Computed values

tetragonal CaPd2As2 in No. 139 was studied in r²SCAN, where its fraction of daylight transmitted by a 10-nm-thick film equals 38 %.
monoclinic AuS in No. 15 was studied in r²SCAN, where its fraction of daylight transmitted by a 10-nm-thick film equals 45 %.
Within r²SCAN, hexagonal SrAuGa in No. 187 is found to have a fraction of daylight transmitted by a 10-nm-thick film of 49 %.
Within r²SCAN, hexagonal Sc4InSiN2 in No. 187 is found to have a fraction of daylight transmitted by a 10-nm-thick film of 32 %.
Within r2SCAN+rVV10, orthorhombic YTe2S in No. 63 is found to have a fraction of daylight transmitted by a 10-nm-thick film of 51 %.
ZrSnS2 in R-3m was studied in r²SCAN, where its fraction of daylight transmitted by a 10-nm-thick film equals 50 %.
hexagonal SrPdZn in No. 194 was studied in r²SCAN, where its fraction of daylight transmitted by a 10-nm-thick film equals 36 %.
Sr2BiSb2 in Immm was studied in r2SCAN+rVV10, where its fraction of daylight transmitted by a 10-nm-thick film equals 32 %.
Within r²SCAN, hexagonal Mg4RuPtSi2 in No. 187 is found to have a fraction of daylight transmitted by a 10-nm-thick film of 32 %.
Within r2SCAN+rVV10, monoclinic MgGaTe3 in No. 11 is found to have a fraction of daylight transmitted by a 10-nm-thick film of 67 %.
Within r²SCAN, orthorhombic SbAs3 in No. 59 is found to have a fraction of daylight transmitted by a 10-nm-thick film of 14 %.
Within r2SCAN+rVV10, trigonal Hg3NbF6 in No. 162 is found to have a fraction of daylight transmitted by a 10-nm-thick film of 72 %.
Within r2SCAN+rVV10, BaPtBi in Imma is found to have a fraction of daylight transmitted by a 10-nm-thick film of 36 %.
Within r2SCAN+rVV10, monoclinic NbTeSe2 in No. 10 is found to have a fraction of daylight transmitted by a 10-nm-thick film of 51 %.
Within r²SCAN, ZrS in P4/nmm is found to have a fraction of daylight transmitted by a 10-nm-thick film of 32 %.
orthorhombic Sr2Au3Sn in No. 25 was studied in r²SCAN, where its fraction of daylight transmitted by a 10-nm-thick film equals 47 %.
triclinic Ag2Te2Se3 in No. 2 was studied in r2SCAN+rVV10, where its fraction of daylight transmitted by a 10-nm-thick film equals 32 %.
hexagonal SrSb in No. 194 was studied in r2SCAN+rVV10, where its fraction of daylight transmitted by a 10-nm-thick film equals 56 %.
tetragonal AgSe3 in No. 139 was studied in r²SCAN, where its fraction of daylight transmitted by a 10-nm-thick film equals 26 %.
Within r²SCAN, SrCaPd2Zn2 in P-3m1 is found to have a fraction of daylight transmitted by a 10-nm-thick film of 34 %.
CaMgPt2Ga2 in P-3m1 was studied in r²SCAN, where its fraction of daylight transmitted by a 10-nm-thick film equals 37 %.
Within r²SCAN, monoclinic Sr3RuC4 in No. 12 is found to have a fraction of daylight transmitted by a 10-nm-thick film of 45 %.
Within r²SCAN, orthorhombic BaC8 in No. 70 is found to have a fraction of daylight transmitted by a 10-nm-thick film of 67 %.